compound & space group & method & remark & formation energy [eV/atom] \\
\hline
tetragonal ZrNbV$_2$Ge$_2$ & P4mm, tetragonal & HSE06 & - & -0.72 \\
monoclinic Zr$_2$NiGe & P2$_1$/m, monoclinic & HSE06 & - & -0.71 \\
ScPd5S & P4/mmm & PBEsol & - & -0.64 \\
trigonal CsSrInCl$_6$ & P312, trigonal & PET-MAD-S 1.6 (machine-learned potential) & - & -2.10 \\
tetragonal Zr$_2$PdSb$_3$ & P$\bar{4}$m2, tetragonal & r2SCAN & - & -0.67 \\
CdZnAlIn3O8 & R3m & optPBE-vdW & - & -1.82 \\
tetragonal LiMg$_2$GaS$_4$ & I$\bar{4}$2m, tetragonal & PBEsol & - & -1.23 \\
trigonal SrCaAu$_2$Ga$_2$ & P$\bar{3}$m1, trigonal & HSE06 & - & -0.66 \\
GaAl2BAs4 & P3m1 & optB88-vdW & - & -0.24 \\
ZnGa2Te2Se2 & C2 & r2SCAN & - & -0.60 \\
monoclinic Sc$_4$PdPt$_3$Zn$_2$ & Cm, monoclinic & PBEsol & - & -0.94 \\
triclinic AuAlSeS & P$\bar{1}$, triclinic & r2SCAN+rVV10 & doubtful: it includes the strain energy of another functional's geometry & -0.72 \\
AlPSe3 & C2/m & rVV10 & - & -0.34 \\
rhombohedral RbAlIn$_2$I$_6$ & R3, rhombohedral & r2SCAN & - & -0.93 \\
triclinic ordered Hf$_{0.75}$Zr$_{0.25}$O$_2$ & P1, triclinic & LDA & doubtful: it includes the strain energy of another functional's geometry & -3.97 \\
rhombohedral CsNaLiP & R3m, rhombohedral & PBEsol & - & -0.38 \\
monoclinic BaSrLaHfO$_6$ & Cm, monoclinic & OFR2 & - & -3.10 \\
tetragonal Sc$_2$MoO$_6$ & I$\bar{4}$2m, tetragonal & PBEsol & - & -2.86 \\
TiAu2Sn & P4/mmm & r2SCAN-L & - & -0.19 \\
ScInZn2Rh2O8 & C2/m & MACE-MPA-0 (machine-learned potential) & - & -1.70 \\
tetragonal Ti$_4$Ni$_4$In$_2$SbAs & I$\bar{4}$, tetragonal & r2SCAN+rVV10 & - & -0.58 \\
cubic barium aluminum niobate & Fm$\bar{3}$m, cubic & HSE06 & - & -3.03 \\
cubic Zr$_2$MoPd & Fm$\bar{3}$m, cubic & PET-OMat-S (machine-learned potential) & - & -0.36 \\
rhombohedral AlSiP & R3m, rhombohedral & PET-OMAD-S (machine-learned potential) & - & -0.33 \\